Simulation summary

formula & symmetry & functional & mean distance between the lanthanum site and the 4 closest atoms [Å] \\
\hline
Ba2La2O5 & P21/c & DFT (r2SCAN) & 2.410 \\